First-principles data

When Mn2Sc2S5 (P-4m2, tetragonal) is calculated with r²SCAN+rVV10, the volumetric mass density is 3.18 g cm⁻³, the E_hull (compound itself excluded from the hull) is 22 meV per atom and the cohesive energy of the solid is 5.12 eV atom⁻¹.